* HfZrV2S3Se5, sheet: r2SCAN meta-GGA (remark: doubtful: it includes the strain energy of another functional's geometry) mixing enthalpy ΔH_mix with respect to Hf2V2S3Se5 and Zr2V2S3Se5 in the same 2D structure 0.759 meV per atom